* TiNb3SSe7 (space group P3m1): LDA electronic DOS in a window of about ±0.4 eV centered on the Fermi energy 0.514 states/eV per atom
* C10H4Br2N4S4 (space group P21/c): r²SCAN+D3(BJ) (remark: without LO-TO splitting) maximum zone-center phonon frequency (no LO-TO splitting) 3224 cm-1
* Tl3AgH4 (space group Imm2): HSE06 V/N 18.4 Å^3/atom
* Rb6GaBAs4 (space group C2, monoclinic), constrained to the Cs6GaBAs4 lattice: PBEsol conduction-band effective mass 0.31 m0
* Cu2TiSeTe2 (space group Cmc2_1, orthorhombic): SevenNet-0 (machine-learned potential) V/N 22.2 Å^3/atom
* Ta4Au (space group Fmmm, orthorhombic): EAM (force field) (remark: doubtful: it relaxed to a cell whose proportions differ from the given one's by over 8%; without LO-TO splitting) maximum zone-center phonon frequency (no LO-TO splitting) 162 cm-1
* Co4PtNi (space group P-6m2, hexagonal): HSEsol magnetic moment 1.54 Bohr magnetons per atom
* CuCo5 (space group Cmmm), +2.25% biaxial strain in the (100) plane: HSE03 (remark: doubtful: the cells may be in different spin or electronic states, so their differences needn't come from the stated change) electronic DOS in a window of about ±0.2 eV centered on the Fermi energy 0.389 states/eV per atom, DOS spin polarization near EF -47.44 %, maximum local spin moment 2.111 Bohr magnetons